DFT results

formula, symmetry, system, theory, remark, result
amorphous In-Zn-O with In:Zn = 1:3, -, "O atom (bonded to 2 In and 2 Zn; 2.91 Å from the defect) at interstitial H (charge -1; as a hydroxyl; nearest metals Zn at 2.5 Å, In at 2.5 Å, Zn at 2.6 Å, In at 2.7 Å and Zn at 2.7 Å)", LAK on r2SCAN geometries, "such values missed their lab check; a learned potential made the glass; it may ionize in a larger cell; metals trap two of the electrons, and in HSE06 such forms are almost never as stable as charge +1", quadrupole coupling C_Q of ¹⁷O -2.21 MHz
amorphous Ga-Zn oxide (Ga:Zn = 1:1), -, "Zn atom (bonded to 4 O; 3.43 Å from the defect) at an O vacancy holding one H (charge +1; as H on metal; the missing O was bonded to 2 Ga and 1 Zn; nearest metals Ga at 1.8 Å, Ga at 1.9 Å, Zn at 2.6 Å, Zn at 2.9 Å and Ga at 3.3 Å)", r²SCAN, "not checked against measurements; a learned potential made the glass; without the cell's charged background, about 0.2 eV higher per unit of positive charge; with the core hole its sign may differ", initial-state Zn 1s binding-energy shift (relative to its element's mean in the defect-free film) 0.07 eV; initial-state Zn 1s binding-energy shift (relative to the same atom without the defect) -0.18 eV
HfZrO4, Pc, "N on O's site next to Sr on Hf's site, polar orthorhombic phase, Hf and Zr in alternate (001) planes, charge +2, at a 3-fold site of O, C1 symmetry, local vibrational mode: the 2nd highest of 2, an asymmetric O-N-O stretch", r²SCAN, "its lab check passed, but had no case like this", harmonic wavenumber 995 cm-1; harmonic wavenumber (¹⁵N in place of ¹⁴N at the defect's N) 975 cm-1
reaction Rh(C2H4)2(acac)* + O* → Rh(C2H4)2* + CH3C(O)2CHC(CH3)O* on Rh(100), -, acac: acetylacetonate, optB88-vdW//rev-vdW-DF2, this method puts whole depositions too far uphill, reaction energy (each species adsorbed separately) -0.14 eV
amorphous In-Ga-Zn oxide (In:Ga:Zn = 1:3:6), -, "O atom (neighbours Ga at 1.86 Å (which has 4 O), Ga at 1.90 Å (4 O), Zn at 2.05 Å (4 O), Zn at 2.10 Å (4 O)), defect-free, quenched sample 8, 1 eV broadening, energy scale calibrated to ZnO's measured peak", LAK with a full core hole on r2SCAN geometries, not checked against measurements; a learned potential made the glass, peak cross-section of the O K-edge absorption (1st of 3 peaks) 1.36 Mb; peak cross-section of the O K-edge absorption (2nd of 3 peaks) 1.31 Mb; peak cross-section of the O K-edge absorption (3rd of 3 peaks) 0.32 Mb
"loss of one H atom from adsorbed CHNH to the surface, forming CNH* and H*, on Al-terminated NiAl(100)", -, -, rev-vdW-DF2, -, C-H distance in the transition state (breaking bond) 1.83 Å; magnitude of the transition state's imaginary frequency (rigid slab) 764 cm-1; net Bader charge on the adsorbate in the transition state -2.54 e; zero-point correction to the forward barrier -0.15 eV
Hf(NH3)Cl2* → Hf(NH3)Cl* + Cl* on Hf/N-terminated HfN(100), -, -, RPBE//rev-vdW-DF2, -, activation barrier from the adsorbed reactant 0.90 eV
O vacancy with added H and F near the interface of monoclinic HfO2(001) on amorphous SiO2, -, 0.2 Å from interface 1 in m-HfO2, HSE06, one site in one model; this method missed its lab check, isotropic Si-29 hyperfine coupling of the atom with the most spin (charge state +1) -1394.7 MHz